Computed values

Ge2Li3N9Si4 (Cm, #8)
functional: r2SCAN
magnetic moment: 0.0 μ_B/atom

NPbSc2 (P63/mmc, #194)
functional: r2SCAN
magnetic moment: 0.0 μ_B/atom

Cl2Eu9O8 (R-3m, #166)
functional: PBE
magnetic moment: 3.3 μ_B/atom

AuBaGe3 (I4mm, #107)
functional: PBE
magnetic moment: 0.0 μ_B/atom

Br4Tl2Zn (Pnma, #62)
functional: r2SCAN+rVV10
magnetic moment: 0.0 μ_B/atom

BBeLiN2 (P3m1, #156)
functional: r2SCAN
magnetic moment: 0.0 μ_B/atom

Cl10Ni3Tl4 (I4/mmm, #139)
functional: r2SCAN+U+rVV10
magnetic moment: 0.0 μ_B/atom

bismuth oxysulphide (Bi2O2S) (Amm2, #38)
functional: r2SCAN+D4
magnetic moment: 0.0 μ_B/atom